DFT results

Q: What does r2SCAN give for the point defect Ra_Cs (site 2 of 2) in CsFeF4 [No. 129] (sublattice concentration 1/4) (remark: not the ground state)?
A: The lattice constant a is 7.833 Å, the lattice constant c is 6.265 Å, the mean distance from the doped site to its 12 nearest neighbours is 2.995 Å and the change in volume per atom is -2.808 %.

Q: What does MACE-MPA-0 (machine-learned potential) give for the neutral point defect V_Fe in Fe3C [No. 182] (supercell size: 24 atoms, chemical potential limit: C-rich)?
A: The defect formation energy is 2.0 eV.

Q: What does HSE06 give for ScHfIr2 [No. 71]?
A: The density of states within about 0.4 eV of the Fermi level is 0.300 states/eV per atom.

Task: estimate the HSE06 result for the neutral point defect Se_Te (site 2 of 3) in HgZn5Se3Te3 [No. 8] (36-atom host supercell).
Answer: calculated widest gap near the Fermi level 1.379 eV and calculated gap between filled and empty levels 1.379 eV